formula, symmetry, theory, remark, result
Sc6S5, C2/m, DFT-r2SCAN, -, crystal elongation from the Wulff construction 1; flatness of the minimum-surface-energy crystal shape 1.001; proportion of the equilibrium particle surface occupied by the dominant facet type 67 %; average surface energy γ_avg of the Wulff particle 0.70 J m⁻²; nanoparticle formation energy (size 5 nm) -1.803 eV atom⁻¹; Wulff shape sphericity Ψ 0.81
praseodymium rhodium bromide (PrRhBr), P-3m1, r2SCAN+D4, -, crystal elongation from the Wulff construction 1; flatness of the minimum-surface-energy crystal shape 11.33; proportion of the equilibrium particle surface occupied by the dominant facet type 85 %; average surface energy γ_avg of the Wulff particle 0.21 J m⁻²; Wulff shape sphericity Ψ 0.41
La-Ga compound LaGa2, P6/mmm, r2SCAN+rVV10, -, crystal elongation from the Wulff construction 1; flatness of the minimum-surface-energy crystal shape 1.066; average surface energy γ_avg of the Wulff particle 1.19 J m⁻²; nanoparticle formation energy (size 5 nm) -0.592 eV atom⁻¹; Wulff shape sphericity Ψ 0.91
post-perovskite CaRhO3, -, DFT-r2SCAN, -, crystal elongation from the Wulff construction 1.12; flatness of the minimum-surface-energy crystal shape 1.12; proportion of the equilibrium particle surface occupied by the dominant facet type 44 %; average surface energy γ_avg of the Wulff particle 1.295 J m⁻²; nanoparticle formation energy (size 5 nm) -1.796 eV atom⁻¹; Wulff shape sphericity Ψ 0.88
zirconium gallium carbide (Zr2GaC), P63/mmc, DFT-r2SCAN, -, crystal elongation from the Wulff construction 1.19; flatness of the minimum-surface-energy crystal shape 1; proportion of the equilibrium particle surface occupied by the dominant facet type 41 %; average surface energy γ_avg of the Wulff particle 1.89 J m⁻²; nanoparticle formation energy (size 5 nm) -0.576 eV atom⁻¹; Wulff shape sphericity Ψ 0.94
strontium iridium oxide (Sr4Ir3O10), P21/c, DFT-r2SCAN, -, crystal elongation from the Wulff construction 1.07; flatness of the minimum-surface-energy crystal shape 1.05; proportion of the equilibrium particle surface occupied by the dominant facet type 22 %; average surface energy γ_avg of the Wulff particle 0.94 J m⁻²; nanoparticle formation energy (size 5 nm) -1.869 eV atom⁻¹; Wulff shape sphericity Ψ 0.94
Hf-Zr-Mn-Bi compound Hf2Zr8MnBi5, I422, DFT-r2SCAN, -, crystal elongation from the Wulff construction 1.03; flatness of the minimum-surface-energy crystal shape 1; proportion of the equilibrium particle surface occupied by the dominant facet type 24 %; average surface energy γ_avg of the Wulff particle 1.30 J m⁻²; nanoparticle formation energy (size 5 nm) -0.147 eV atom⁻¹; Wulff shape sphericity Ψ 0.97
Ta4BS5, C2/m, r2SCAN+rVV10, -, crystal elongation from the Wulff construction 1.73; flatness of the minimum-surface-energy crystal shape 1.33; proportion of the equilibrium particle surface occupied by the dominant facet type 43 %; average surface energy γ_avg of the Wulff particle 0.76 J m⁻²; nanoparticle formation energy (size 5 nm) -1.046 eV atom⁻¹; Wulff shape sphericity Ψ 0.82
ordered Zr0.75Ti0.25N, Pm-3m, DFT-r2SCAN, -, crystal elongation from the Wulff construction 1; flatness of the minimum-surface-energy crystal shape 1; proportion of the equilibrium particle surface occupied by the dominant facet type 95 %; average surface energy γ_avg of the Wulff particle 1.563 J m⁻²; nanoparticle formation energy (size 5 nm) -1.724 eV atom⁻¹
Sr3Sb2O, Cmcm, r2SCAN+rVV10, -, crystal elongation from the Wulff construction 1.03; flatness of the minimum-surface-energy crystal shape 1.239; proportion of the equilibrium particle surface occupied by the dominant facet type 24 %; average surface energy γ_avg of the Wulff particle 0.68 J m⁻²; nanoparticle formation energy (size 5 nm) -1.561 eV atom⁻¹; Wulff shape sphericity Ψ 0.95
lutetium aluminum silicide (LuAlSi), Cmcm, DFT-r2SCAN, -, crystal elongation from the Wulff construction 1.09; flatness of the minimum-surface-energy crystal shape 1; proportion of the equilibrium particle surface occupied by the dominant facet type 45 %; average surface energy γ_avg of the Wulff particle 1.288 J m⁻²; nanoparticle formation energy (size 5 nm) -0.429 eV atom⁻¹; Wulff shape sphericity Ψ 0.93
copper magnesium fluoride (CuMgF5), C2/c, DFT-r2SCAN, -, crystal elongation from the Wulff construction 1.53; flatness of the minimum-surface-energy crystal shape 1.17; proportion of the equilibrium particle surface occupied by the dominant facet type 54 %; average surface energy γ_avg of the Wulff particle 0.544 J m⁻²; nanoparticle formation energy (size 5 nm) -2.481 eV atom⁻¹; Wulff shape sphericity Ψ 0.86
Ni-Ga compound NiGa2, I4/mmm, DFT-r2SCAN, with most of the surface rearranged, crystal elongation from the Wulff construction 1.09; flatness of the minimum-surface-energy crystal shape 1; proportion of the equilibrium particle surface occupied by the dominant facet type 39 %; average surface energy γ_avg of the Wulff particle 1.36 J m⁻²; nanoparticle formation energy (size 5 nm) -0.180 eV atom⁻¹; Wulff shape sphericity Ψ 0.96
Hf2S, P63/mmc, DFT-r2SCAN, -, crystal elongation from the Wulff construction 1; flatness of the minimum-surface-energy crystal shape 1.17; proportion of the equilibrium particle surface occupied by the dominant facet type 35 %; average surface energy γ_avg of the Wulff particle 1.77 J m⁻²; nanoparticle formation energy (size 5 nm) -0.895 eV atom⁻¹; Wulff shape sphericity Ψ 0.93
yttrium iridium oxide (Y5Ir2O12), C2/m, r2SCAN+rVV10, -, crystal elongation from the Wulff construction 1.14; flatness of the minimum-surface-energy crystal shape 1.18; proportion of the equilibrium particle surface occupied by the dominant facet type 41 %; average surface energy γ_avg of the Wulff particle 1.45 J m⁻²; nanoparticle formation energy (size 5 nm) -2.765 eV atom⁻¹; Wulff shape sphericity Ψ 0.914
Sr2CuO3, Immm, DFT-r2SCAN, -, crystal elongation from the Wulff construction 1.06; flatness of the minimum-surface-energy crystal shape 1.22; proportion of the equilibrium particle surface occupied by the dominant facet type 37 %; average surface energy γ_avg of the Wulff particle 0.849 J m⁻²; nanoparticle formation energy (size 5 nm) -2.210 eV atom⁻¹; Wulff shape sphericity Ψ 0.86